Computed values

tetrataenite (NiFe) (uniaxial ε_[001] = +1.6%, ε_⊥ = 0) was studied in GGA-PBEsol, where its lowest q = 0 optical phonon frequency ν_opt (minus sign if imaginary) equals 202.6 cm-1. BaSrZrPbO6 (Pmmm) was studied in GGA-PBEsol, where its lowest q = 0 optical phonon frequency ν_opt (minus sign if imaginary) equals -136.5 cm-1. Within PET-MAD-S 1.6 (machine-learned potential), InGaNAs (Cm) is found to have a lowest q = 0 optical phonon frequency ν_opt (minus sign if imaginary) of 50.35 cm-1. Cs2Zn3N2S (P6/mmm) was studied in MACE-MPA-0 (machine-learned potential), where its lowest q = 0 optical phonon frequency ν_opt (minus sign if imaginary) equals -142.2 cm-1. Ta3NbO10 (Amm2) (external pressure of 1.5 GPa) was studied in GGA-PBEsol, where its lowest q = 0 optical phonon frequency ν_opt (minus sign if imaginary) equals 45.15 cm-1. Zn3S2Se (I-4m2) was studied in GGA-PBE, where its lowest q = 0 optical phonon frequency ν_opt (minus sign if imaginary) equals 72.26 cm-1. Within SevenNet-l3i5 (machine-learned potential), Ti3V3Al2C4 (P3m1) is found to have a lowest q = 0 optical phonon frequency ν_opt (minus sign if imaginary) of 53.55 cm-1. Zn2SeS (P-4m2) (-1% biaxial strain in the (001) plane) was studied in CHGNet 0.3.0 (machine-learned potential), where its lowest q = 0 optical phonon frequency ν_opt (minus sign if imaginary) equals 78.10 cm-1. ZrSiO4 (C2/m) was studied in GGA-PBEsol, where its lowest q = 0 optical phonon frequency ν_opt (minus sign if imaginary) equals -95.82 cm-1. Within SevenNet-0 (machine-learned potential), Ba2PbZr3O9 (P4/mmm) is found to have a lowest q = 0 optical phonon frequency ν_opt (minus sign if imaginary) of -102.7 cm-1. Ir2RuCuAl8 (Cmmm) was studied in SevenNet-0 (machine-learned potential), where its lowest q = 0 optical phonon frequency ν_opt (minus sign if imaginary) equals -92.93 cm-1. VHf2NbO8 (I-4) was studied in GGA-PBEsol, where its lowest q = 0 optical phonon frequency ν_opt (minus sign if imaginary) equals -53.87 cm-1.